{"formula": "31.6ZrO2–30.5HfO2–13La2O3–24.9TiO2 glass (mol%)", "xc": "r²SCAN+rVV10", "remark": "a learned potential made the glass", "ρ [g cm⁻³]": 6.487, "elastic modulus (E) [GPa]": 124, "⟨CN_cation⟩": 6.48, "mean nearest-neighbour bond distance [angstrom]": 2.189, "ΔEf [eV per atom]": -3.65}
{"formula": "glassy Co80Hf20", "xc": "r²SCAN", "remark": "a learned potential made the glass", "ρ [g cm⁻³]": 10.74, "average number of nearest neighbors per atom": 12.5, "mean nearest-neighbour bond distance [angstrom]": 2.632, "ΔEf [eV per atom]": -0.0582}
{"formula": "glassy Cu75Au20P5", "xc": "r²SCAN", "remark": "a learned potential made the glass", "ρ [g cm⁻³]": 11.20, "average number of nearest neighbors per atom": 11.8, "mean nearest-neighbour bond distance [angstrom]": 2.608, "ΔEf [eV per atom]": 0.0368}
{"formula": "glassy Cu45Zr19B18Ir18", "xc": "r²SCAN", "remark": "a learned potential made the glass", "ρ [g cm⁻³]": 10.20, "average number of nearest neighbors per atom": 11.5, "mean nearest-neighbour bond distance [angstrom]": 2.635, "ΔEf [eV per atom]": -0.231}
{"formula": "amorphous Hf oxynitride with 30% N", "xc": "r²SCAN+rVV10", "remark": "a learned potential made the glass", "ρ [g cm⁻³]": 9.791, "elastic modulus (E) [GPa]": 157, "⟨CN_cation⟩": 6.03, "mean nearest-neighbour bond distance [angstrom]": 2.121, "ΔEf [eV per atom]": -3.08}
{"formula": "Ge20Sb10Te40Se30 glass", "xc": "r²SCAN+rVV10", "remark": "a learned potential made the glass", "ρ [g cm⁻³]": 5.091, "elastic modulus (E) [GPa]": 18.3, "average number of nearest neighbors per atom": 2.56, "mean nearest-neighbour bond distance [angstrom]": 2.604, "ΔEf [eV per atom]": -0.0590}
{"formula": "glassy Fe74B14Co12", "xc": "r²SCAN", "remark": "a learned potential made the glass", "ρ [g cm⁻³]": 7.576, "average number of nearest neighbors per atom": 12.5, "mean nearest-neighbour bond distance [angstrom]": 2.504, "ΔEf [eV per atom]": 0.0478}
{"formula": "39ZnO–29SiO2–20WO3–12SnO2 glass (mol%)", "xc": "r²SCAN+rVV10", "remark": "a learned potential made the glass", "ρ [g cm⁻³]": 5.150, "elastic modulus (E) [GPa]": 77.7, "⟨CN_cation⟩": 4.56, "mean nearest-neighbour bond distance [angstrom]": 1.873, "ΔEf [eV per atom]": -2.21}